We ran LAK on r2SCAN geometries on an O atom (bonded to 3 In and 1 Zn; 3.86 Å from the defect) at an O vacancy holding one H (charge +1; as H on metal; the missing O was bonded to 4 In; nearest metals In at 2.2 Å, In at 2.3 Å, In at 2.5 Å, In at 2.5 Å and Ga at 3.5 Å) in amorphous InGaZnO$_4$ with a low mass density of 5.53 g cm⁻³ (remark: such values missed their lab check; a learned potential made the glass) and found that its ¹⁷O quadrupolar coupling constant C_Q is 0.83 MHz.